Simulation summary

- aqueous [MoOCl2(OH)(H2O)2] complex, distorted octahedral geometry, doublet spin state: ωB97M-V/SMD//B3LYP-D4 with no outer waters Mo atomic spin density 0.98
- V_O near the a-SiO2/a-InGaZnO4 interface, z = 2.2 Å into a-InGaZnO4 (z = 0 at interface 1), bonding neighbors: 1 Ga, 1 In, 1 Zn, E_F = 0 at the a-InGaZnO4 VBM, O2 molecules as chemical potential reference: DFT-r2SCAN (remark: one site in one model; a lower structure may be missing; not checked against measurements) formation energy (q = +2) 0.69 eV